DFT results

K in P63/mmc by DFT (r2SCAN) => electrical resistivity due to phonon scattering at 300 K in the direction of highest conductivity, calculated with r²SCAN 3.38 μΩ-cm